Calculated properties

r²SCAN predicts that P-4m2 Si3Ge with 3.8×10²⁰ Tl atoms/cm³ occupying 1.04% of the Si positions (ordered alloy host, neutral dopants in a periodic supercell, site with 2 Si and 2 Ge neighbors, lattice fixed at undoped r2SCAN values, C_2v site, without spin-orbit coupling) (remark: not checked against measurements; another form is close in energy, and other methods may prefer it) has a height of the conduction valley at 0.33 of the Γ-to-Z distance above the conduction band minimum in the pristine host of 0.189 eV and a change in the conduction valley energy at 0.33 of the Γ→Z path relative to the band edge due to doping of 0.002 eV.

LDA predicts that polar orthorhombic (Pca21) Hf0.5Zr0.5O2 with Ba on 3.12% of the cation sites and compensating vacancies on 1.56% of the O sites ((001) thin film, in-plane biaxial strain +1%, one Zr16Hf15BaO63 quasirandom supercell, homogeneous ferroelectric switching along the Pbcm path in which O²⁻ penetrates the cation planes) (remark: not checked against measurements) has a ferroelectric switching energy barrier of 143.1 meV per formula unit, an energy of the polarization-reversed state with respect to the starting state, for a fixed dopant arrangement of 0.5 meV per formula unit and a ferroelectric polarization P_s along c, half of the total reversal 2P_s of 64.5 μC/cm2.

detailed balance with unit sticking on rev-vdW-DF2 gives Al(N(CH3)2)2F/RuAl(110) (Al/Ru termination) (remark: this method missed its lab check on binding energies) a lg(k_des/s⁻¹) at T = 200 °C of -10.4, a lg(k_des/s⁻¹) at T = 300 °C of -5.2 and a lg(k_des/s⁻¹) at T = 400 °C of -1.5.

ωB97M-V/SMD//B3LYP-D4 gives the first intermediate in the aqueous cleavage of the Si-O bond of Si(OH)3-OC2H5 (a cluster model of deposited SiO2) by water (3 further explicit waters, in pure water, associative path; at this point: adduct) a Si(central)–O(leaving) Wiberg index of 0.65, an IAO-derived charge of the silicon center of 1.89 e and an IAO charge on the leaving O of -0.78 e.